Computed values

Within PBEsol ΔSCF on r2SCAN geometries, a defect pair of substitutional aluminum on the yttrium site and substitutional aluminum on the yttrium site in cubic Y<sub>2</sub>O<sub>3</sub> (Ia-3) (charge 0, on the Y site with 6 O at 2.25 to 2.33 Å and the Y site with 6 O at 2.28 Å, atom: Al with 4 O at 1.82 to 1.89 Å, part of the defect) (remark: such values missed their lab check, which had only other elements) is found to have an Al 2p binding energy minus that of aluminum substituting for yttrium in charge state 0 of -0.33 eV. An Al atom (bonded to 5 O at 1.82 to 2.02 Å; 2.9 Å from the defect's centre; 2.3 Å into the amorphous Al2O3 from the interface) at interstitial O (charge 0; 4.1 Å into the amorphous Al2O3 from the interface) in a stack of o-phase Hf<sub>0.5</sub>Zr<sub>0.5</sub>O<sub>2</sub>(100) on an amorphous Al<sub>2</sub>O<sub>3</sub> layer was studied in r2SCAN ΔSCF on HSE06 geometries (remark: atoms' shifts narrowly missed their lab check; one small model of the interface; the alloy is an ordered stand-in; a lower structure may be missing; the frozen core made Al's shifts 12% off in test molecules), where its E<sub>B</sub> − ⟨E<sub>B</sub>⟩ for Al 2p (average taken inside the amorphous Al<sub>2</sub>O<sub>3</sub> without the defect) equals 0.51 eV. Within PBEsol ΔSCF on HSE06 geometries, an Al atom (bonded to 3 O at 1.81 to 1.90 Å, 1 C at 2.01 Å and 1 F at 2.15 Å; bonded to the added F; 1.0 Å into the amorphous Al2O3 from the interface at the C face (000-1) of 4H-SiC) at a C dangling bond (backed by three Si) with added F (charge 0; 0.4 Å into the 4H-SiC from the interface at the C face (000-1) of 4H-SiC) in a stack of Al<sub>2</sub>O<sub>3</sub>-covered 4H-SiC(0001) (remark: atoms' shifts narrowly missed their lab check; one small model of the interface; includes a wider rearrangement of the stack; the frozen core made Al's shifts 12% off in test molecules) is found to have a change in the same atom's Al 2p binding energy on introducing the defect of 0.28 eV, an initial-state component of the Al 2p CLS vs. the same atom in the defect-free cell of 0.26 eV and a contribution of final-state screening to the aluminum 2p XPS shift compared with the same atom without the defect of 0.02 eV. Within PBEsol ΔSCF on HSE06 geometries, an Al atom (bonded to 1 H at 1.65 Å and 3 O at 1.71 to 1.74 Å; bonded to the added H; 2.3 Å into the amorphous Al2O3 from the interface) at an O vacancy with added 2 H (charge +2; 3.0 Å into the amorphous Al2O3 from the interface) in a stack of a-Al<sub>2</sub>O<sub>3</sub> on a-SiO<sub>2</sub> (remark: atoms' shifts narrowly missed their lab check; one small model of the interface; the frozen core made Al's shifts 12% off in test molecules) is found to have an E<sub>B</sub> − ⟨E<sub>B</sub>⟩ for Al 2p (average taken inside the amorphous Al<sub>2</sub>O<sub>3</sub> without the defect) of 0.45 eV, an initial-state Al 2p CLS vs. the mean line of the defect-free a-Al<sub>2</sub>O<sub>3</sub> interior of 0.52 eV and an Al 2p binding energy shift arising from final-state effects, relative to the average line inside the amorphous Al<sub>2</sub>O<sub>3</sub> in the absence of the defect of -0.07 eV. A defect pair of a substitutional aluminum dopant and a substitutional aluminum dopant in C (Fd-3m) (charge 0, atom: Al with 6 C at 1.84 to 2.33 Å and 1 Al at 2.21 Å, part of the defect) was studied in r2SCAN ΔSCF (remark: such values missed their lab check, which had only other elements; one k-point can split like atoms by about 0.3 eV), where its Al 2p binding energy minus that of aluminum substituting for carbon in charge state -1 equals 2.14 eV, its initial-state Al 2p binding-energy shift with respect to the Al_C defect with charge -1 equals 2.20 eV and its final-state relaxation contribution to the Al 2p BE shift (reference: Al on the C sublattice at charge -1) equals -0.06 eV. An Al atom (bonded to 1 O at 1.82 Å and 8 Ti at 2.70 to 3.16 Å; bonded to the added O; in the electrode's outer plane) at interstitial O (1.8 Å into the amorphous HfO2 from the electrode's outer plane) in a stack of a-HfO<sub>2</sub> between two Ti<sub>3</sub>AlC(001) contacts was studied in LAK ΔSCF on r2SCAN geometries (remark: atoms' shifts narrowly missed their lab check; one small model of the interface; the stack's own moments are left out; the frozen core made Al's shifts 12% off in test molecules), where its E<sub>B</sub>(Al 2p) − mean E<sub>B</sub>(Al 2p, defect-free electrode interior) equals 0.50 eV. Within r2SCAN ΔSCF on HSE06 geometries, an Al atom (bonded to 5 O at 1.78 to 1.96 Å; 3.5 Å from the defect's centre; 2.3 Å into the amorphous Al2O3 from the interface) at interstitial H (charge +1; 1.8 Å into the amorphous Al2O3 from the interface) in a stack of a-ZrO<sub>2</sub> on a-Al<sub>2</sub>O<sub>3</sub> (remark: atoms' shifts narrowly missed their lab check; one small model of the interface; the frozen core made Al's shifts 12% off in test molecules) is found to have an E<sub>B</sub> − ⟨E<sub>B</sub>⟩ for Al 2p (average taken inside the amorphous Al<sub>2</sub>O<sub>3</sub> without the defect) of 0.39 eV. Within PBEsol ΔSCF on r2SCAN geometries, a defect pair of substitutional aluminum on the silicon site and substitutional aluminum on the silicon site in HfSiO<sub>4</sub> (I4<sub>1</sub>/amd) (charge 0, atom: Al with 4 O at 1.70 to 1.86 Å, part of the defect) (remark: such values missed their lab check, which had only other elements) is found to have an Al 2p binding energy minus that of aluminum substituting for silicon in charge state -1 of 0.98 eV. An Al atom (bonded to 3 O at 1.74 to 1.80 Å and 1 N at 1.80 Å; bonded to the added N; 0.4 Å into the amorphous Al2O3 from the interface) at an O vacancy with added N (charge -1; 0.1 Å into the amorphous In3GaZn2O8 from the interface) in a stack of a-Al<sub>2</sub>O<sub>3</sub> on a-In<sub>3</sub>GaZn<sub>2</sub>O<sub>8</sub> was studied in PBEsol ΔSCF on HSE06 geometries (remark: atoms' shifts narrowly missed their lab check; one small model of the interface; the frozen core made Al's shifts 12% off in test molecules), where its E<sub>B</sub> − ⟨E<sub>B</sub>⟩ for Al 2p (average taken inside the amorphous Al<sub>2</sub>O<sub>3</sub> without the defect) equals -0.89 eV, its initial-state Al 2p CLS vs. the mean line of the defect-free a-Al<sub>2</sub>O<sub>3</sub> interior equals -0.64 eV and its Al 2p binding energy shift arising from final-state effects, relative to the average line inside the amorphous Al<sub>2</sub>O<sub>3</sub> in the absence of the defect equals -0.25 eV. C on O's site next to Hf on Al's site in alpha-Al2O3 (R-3c) (charge -1, atom: Al with 1 C at 1.85 Å and 5 O at 1.88 to 2.07 Å, 1.9 Å from the defect) was studied in r2SCAN ΔSCF (remark: such values missed their lab check, which had only other elements), where its E<sub>B</sub>(Al 2p) − E<sub>B</sub>(Al 2p, perfect crystal) equals -1.67 eV, its initial-state Al 2p binding-energy shift with respect to the pristine crystal equals -1.36 eV and its core-hole screening component of the aluminum 2p XPS chemical shift vs. the defect-free crystal equals -0.31 eV.